Calculated properties

According to HISS, model 2 of the a-SiO₂/a-InGaZnO₄ interface with a nearby oxygen vacancy (1.8 Å into the amorphous SiO2 from interface 1, total charge 0, reaction: Si-Si + NH3 → Si-NH2 + H-Si) (remark: one path at one site in one model; may include a change elsewhere in the stack; not checked against measurements) has a formation energy of the initial state from the neutral site and gas-phase NH₃ of 0.14 eV and an E_FS relative to neutral site + NH₃(g) of -2.40 eV.
According to r2SCAN meta-GGA, regular In-O bond near the a-Al₂O₃/a-InGaZnO₄ interface (2.0 Å into the amorphous InGaZnO4 from interface 1, total charge 0, reaction: In-O + NH3 → In-NH2 + H-O) (remark: one path at one site in one model; the bonds that change differ from those named; an end point may not be fully relaxed; not checked against measurements) has a formation energy of the initial state from the neutral site and gas-phase NH₃ of 0.00 eV.
At the r2SCAN meta-GGA level, a regular near-interface Si-Si bond in a nitrided-SiO₂/Si(001) stack (1.2 Å into the Si from interface 1, total charge 0, reaction: Si-Si + NH3 → Si-NH2 + H-Si) (remark: one path at one site in one model; not checked against measurements) shows a formation energy of the initial state from the neutral site and gas-phase NH₃ of -0.05 eV, a ΔE_TS vs. neutral site + NH₃(g) of 2.04 eV and an E_FS relative to neutral site + NH₃(g) of 0.62 eV.